First-principles data

monoclinic hafnium dioxide, defect pair of a Mg-on-Hf substitution and a W-on-Hf substitution, charge +1, spin 1/2, about C1 symmetry, nucleus: Hf with 7 O at 2.04 to 2.24 Å, 2.24 Å from the atom with the most spin; DD-PBE0 on HSE06 geometries (remark: this charge is never the stable one; the isotropic part lacks core polarization); isotropic ¹⁷⁷Hf hyperfine coupling a -14.3 MHz; axial ¹⁷⁷Hf hyperfine coupling b (A∥ = a + 2b) -0.65 MHz